DFT results

Q: What does HSE06 give for TiCuLaBaO₆ (space group Pmma, no. 51)?
A: The calculated band gap is 1.72 eV.